At the r²SCAN level, the Σ57 (445)[1-10] symmetric tilt grain boundary in fcc Ir shows a shortest Ir-Ir distance of 2.55 Å.